Computed values

With rev-vdW-DF2, we obtain for the band of the O-H stretch of OH bonded to Si (one mode per cell) at the reacting site before the step O-SiMe3* + ZrCp(NMe2)3 → O-Zr(C5H5)(NMe2)2* + SiMe3(NMe2) (earlier: SiMe3(NMe2) binds at O-H and loses NMe2 as HNMe2) on α-cristobalite SiO2(101) with 4.9 single silanols per nm² (1.6 nm² cell) (remark: such values missed their lab check in r2SCAN+rVV10) a ν̃_harm of 3653 1/cm.